First-principles data

At the GGA-PBE level, ordered Si3.5Ge1.5C2 (No. 160) shows an energy of formation of 0.30 eV/atom.